{"compound": "Lu2TaNbO8", "space_group": "C2", "method": "MACE-MPA-0 (machine-learned potential)", "cell volume per atom [Å³ per atom]": 12}